Zr4RuRh intermetallic [P4/mmm, #123], (101) facet, 12.5 Å thin film
functional: HSE06
vacuum work function: 3.0 eV